Calculated properties

| compound | system | functional | remark | net Sc deposition per ALD cycle at 100 °C [atoms/nm²] |
|---|---|---|---|---|
| thermal ALD of ScSi on Sc/Si-terminated ScSi(010) (axes c < a < b) from ScCp3, then SiHCl3, then H2 | doses: 10 Pa for 2 s then 100 Pa for 10 s then 100 Pa for 10 s, with 5 s purges | a mean-field microkinetic model on optB88-vdW//rev-vdW-DF2 (worse than guessing on published processes) | this model missed its lab check; the model has no silicide that is richer in Si; the precursor already loosens a ligand as it lands; the model has no sink for the precursor's carbon, so any that stays limits growth; some by-products' volatility is assumed; no growth of ScSi, with solid ScCl3 favoured; that may be false, as this functional puts deposition too far uphill | 0.00 |